{"compound": "MgH2Cl2", "space_group": "C2/m, No. 12", "method": "r²SCAN+rVV10", "Bader partial charge averaged over Mg sites [e]": 1.74, "Bader partial charge averaged over H sites [e]": 0.00, "Bader partial charge averaged over Cl sites [e]": -0.87}
{"compound": "Sr2MgAg4Sn3", "space_group": "P-4m2, No. 115", "method": "DFT (r2SCAN)", "Bader partial charge averaged over Sr sites [e]": 1.41, "Bader partial charge averaged over Mg sites [e]": 1.42, "Bader partial charge averaged over Ag sites [e]": -0.79, "Bader partial charge averaged over Sn sites [e]": -0.36}
{"compound": "Na5Np3O12", "space_group": "P-62m", "method": "r²SCAN+U", "Bader partial charge averaged over Na sites [e]": 0.89, "Bader partial charge averaged over Np sites [e]": 2.83, "Bader partial charge averaged over O sites [e]": -1.08}
{"compound": "SrCu9Si2", "space_group": "I4_1/amd, No. 141", "method": "DFT (r2SCAN)", "Bader partial charge averaged over Sr sites [e]": 1.38, "Bader partial charge averaged over Cu sites [e]": -0.14, "Bader partial charge averaged over Si sites [e]": -0.04}